hybrid DFT (HSE06) run on SrRuO3 (P21/m) finished: ΔE_f = -1.75 eV atom⁻¹
hybrid DFT (HSE06) run on Zr4S6SeTe (P3m1, trigonal), fixed Pt4S6SeTe cell finished: calculated E_g = 0.00 eV
PET-OMat-S (machine-learned potential) run on A15 niobium-tin (Pm-3n, cubic), -3% biaxial strain parallel to (110), zero out-of-plane strain finished: strain energy E_s = 36.88 meV per atom, average in-plane stress (tensile positive) = -11.37 GPa
hybrid DFT (HSE06) run on strontium orthogermanate (Fddd, orthorhombic), under uniaxial strain of +1.6% in the [100] direction finished: calculated smallest valence-to-conduction band gap at the same k-point = 5.297 eV
DFT (PBEsol) run on Cu2ZnO4 (I4_1/a, tetragonal) finished: calculated E_g = 0.60 eV
DFT (PBEsol) run on PbSn2Se3 (Immm, orthorhombic) finished: atomic volume = 27.0 Å³/atom
DFT (PBEsol) run on InGa6Sb7 (R3, rhombohedral) finished: ΔE_f = -0.11 eV atom⁻¹
DFT (r2SCAN) run on CaMg2MnSe4 (Fmmm, orthorhombic) finished: largest atomic spin magnetic moment = 4.405 μ_B
SCAN+rVV10 run on TaPd2Cu (I4/mmm) finished: atomic volume = 14.2 Å³/atom
DFT (r2SCAN) run on RhPdNi2Ge2 (P4mm, tetragonal) finished: atomic volume = 13.2 Å³/atom
DFT-LDA run on Zr5Al2C3 (R-3m, rhombohedral) finished: D(E) averaged from about 0.2 eV below to about 0.2 eV above E_F = 0.301 states/eV per atom
DFT (r2SCAN) run on MnRh2WO8 (Cmmm, orthorhombic), (100)-plane biaxial strain: -1.2% finished: D(E) averaged from about 0.4 eV below to about 0.4 eV above E_F = 0.337 states/eV per atom, spin polarisation in the vicinity of the Fermi level = 30.43 %, largest atomic spin magnetic moment = 3.052 μ_B, strain energy E_s = 5.519 meV per atom, average in-plane stress (tensile positive) = -7.037 GPa
PET-OMat-S (machine-learned potential) run on HfPd2CoSi4 (Pm, monoclinic) (remark: doubtful: it relaxed to a cell whose proportions differ from the given one's by over 8%) finished: bulk elastic modulus = 137 GPa
DFT (r2SCAN) run on RbCuCoTe2 (I-4m2, tetragonal) finished: D(E) averaged from about 0.2 eV below to about 0.2 eV above E_F = 0.338 states/eV per atom, spin polarisation in the vicinity of the Fermi level = -20.20 %, largest atomic spin magnetic moment = 2.270 μ_B
DFT (r2SCAN) run on Cs2RbKCd4P4 (C2/m, monoclinic), (010)-plane biaxial strain: -1% finished: atomic volume = 30.4 Å³/atom
mBJ run on CdZn5S6 (R3, rhombohedral), under uniaxial strain of +4.5% in the [11-20] direction finished: electron effective mass = 0.27 m_0